| compound | case | theory | remark | result |
|---|---|---|---|---|
| zinc-blende Si0.5Ge0.5 | B–O defect pair (B_Si–O_i), ordered alloy, q = -1, point group C1, close to Cs | RPBE at r²SCAN's lattice | the structure may be metastable in r2SCAN | bond length O-Si (at the defect, 64-site cell, one k-point) 1.623 Å; mean distance from B to 4 Ge neighbours (for the defect's B, 64-site cell, one k-point) 2.130 Å |
| α-cristobalite SiO2(101) with 4.9 Q³ silanols/nm² | surface O atom (bonded to Si, and to Ni of the adsorbate; accepting an H bond from O; level with the adsorbate-free surface's top heavy atom) beside the adsorbed product of the step O-H* + Ni(iPr-amd)2 → O-Ni(iPr-amd)* + HiPr-amd (iPr-amd = N,N'-diisopropylacetamidinato), adsorbed at a surface density of 0.61 × 10¹⁴ per cm² | r²SCAN+rVV10 | the product may have lower forms | bond length O-Si 1.60 Å; bond length O-Ni (to the adsorbate) 1.85 Å; hydrogen-bond length from H to its acceptor (accepted from O) 2.30 Å |